Simulation summary

Compound; Symmetry; Case; Theory; Remark; Workfunction [eV]; lab value
TaW₂CN₂ (0 1 0); Amm2, orthorhombic; thickness t = 8.8 Å; r²SCAN+rVV10; -; 4.8; -
BiSbTe3; -; As substituting for Te (next to 2 Bi and 4 Sb) in a sheet, 16.7% As; PBE+D3; -; 5.1; -
Y₃Ag₂; -; (100)-oriented film, approximately 8 Å thick, with Li on the outermost Ag sites; LDA; -; 3.3; -
CeTiS₂ (112̄0); R3̄m, rhombohedral; thickness t = 5.6 Å; PBEsol; -; 2.8; -
TaSiC₂ (112̄0); P3m1, trigonal; thickness t = 9.7 Å; revPBE; -; 3.8; -
Pt; -; (001)-oriented film, slab thickness of about 10 Å; r²SCAN; -; 5.7; -
NbP (1 0 0); I4₁md, tetragonal; thickness t = 5.0 Å; optB88-vdW; -; 4.8; -
ZrTiSi₂ (1 0 0); Pmn2₁, orthorhombic; thickness t = 5.6 Å; r²SCAN; -; 3.9; -
B31 NiSi (1 0 0); -; thickness t = 7.6 Å; PBEsol; -; 4.9; NiSi (Pnma): work function 4.84 eV (approximate value)
NbW₃ (0 1 0); Cmmm, orthorhombic; thickness t = 4.5 Å; r²SCAN; -; 4.6; -
Ir₂Pd₂GeSi (112̄0); P3m1, trigonal; thickness t = 8.2 Å; LDA; -; 5.0; -
SrFe₂As₂ (1 0 1); I4/mmm, tetragonal; thickness t = 7.5 Å; WC; doubtful; 3.2; -
NbTa₂O₆ (101̄0); P3̄m1, trigonal; thickness t = 6.3 Å; PBE; -; 4.1; -
ZrTe2; P-3m1; sheet, 1 layer; PBE+D3(BJ); -; 4.8; -
HfZr₂N₃ (1 1 0); I4/mmm, tetragonal; thickness t = 6.8 Å; PBEsol; -; 2.2; -
Nb₂W₂S₄TeSe₃; -; atomically thin sheet; PBEsol+SOC; doubtful; 5.7; -
HfTiSi2; P21/m; (010) surface, 5.6 Å film; revPBE; -; 3.8; -
tetragonal NiZn (1 1 0); -; thickness t = 3.8 Å; r²SCAN; -; 4.5; -
CsRb3; Fm-3m; (110) surface, 4.0 Å film; PBEsol; -; 2.2; -
WMoGeSi₃ (1 1 0); P4mm, tetragonal; thickness t = 6.8 Å; PBEsol; -; 4.4; -
BeNi (1 1 0); Pm3̄m, cubic; thickness t = 11.0 Å; LDA; -; 5.4; -
MoTe2; -; As substituting for Te in a sheet, 4.17% As; WC; doubtful; 5.0; -
LiAg₂Cd (1 1 0); Fm3̄m, cubic; thickness t = 4.6 Å; PBEsol; -; 3.8; -
MnTe₂ (0 0 1); Pa3̄, cubic; thickness t = 12.6 Å; PBEsol; -; 4.5; -